DFT results

Calculations on SrGaH5 [R32] with r²SCAN yield a volume of 11.0 Å3/atom. Calculations on SrCdSn2O6 [R3] with HSE yield a net magnetic moment μ of 0.00 μ_B/atom. Calculations on RaMo3Te3 [P63/m] with r2SCAN+rVV10 yield a maximum plasma frequency over all directions of 3.85 eV and a ħω_p,max − ħω_p,min of 3.19 eV. With r2SCAN+rVV10, we obtain for half-Heusler LiMgBi [F-43m] (remark: without LO-TO splitting) a top zone-centre optical mode of 267 1/cm. Calculations on TlPbSCl [Cmcm] with r2SCAN+rVV10 (remark: without LO-TO splitting) yield a top zone-centre optical mode of 210 1/cm. Calculations on Cs3CuPdS4 [Cmcm] with r²SCAN yield a mass density of 4.05 g cm⁻³, an E_compound − E_competing phases of 33 meV/atom and an E_coh per atom of 3.35 eV per atom. Calculations on NaSn2As2 [R-3m] with r2SCAN+rVV10, from the Fermi surface yield an average plasma frequency ωp of 2.74 eV. With r2SCAN+rVV10, we obtain for SrPtSb [P-6m2] a net magnetic moment μ of 0.00 μ_B/atom.